Computed values

| crystal | space group | system | method | remark | isotropic ⁸⁹Y hyperfine coupling a [MHz] | axial ⁸⁹Y hyperfine coupling b (A∥ = a + 2b) [MHz] |
|---|---|---|---|---|---|---|
| cubic Y2O3 | Ia-3 | nearest-neighbor Ge_Y–N_O pair, charge +3, spin 1/2, on the Y site with 6 O at a mean 2.28 Å, about C1 symmetry, nucleus: Y with 6 O at 2.18 to 2.42 Å, 3.3 Å from the atom with the most spin | hybrid DFT (HSE06) | the isotropic part lacks core polarization | -6.29 | -1.13 |
| baddeleyite-type HfO2 | - | nearest-neighbor Lu_Hf–Y_Hf pair, charge -1, spin 1/2, about C1 symmetry, nucleus: Y with 7 O at 2.17 to 2.34 Å, part of the defect, 2.34 Å from the atom with the most spin | PBEsol on HSE06 geometries | this charge is never the stable one; the isotropic part lacks core polarization | 3.11 | 0.07 |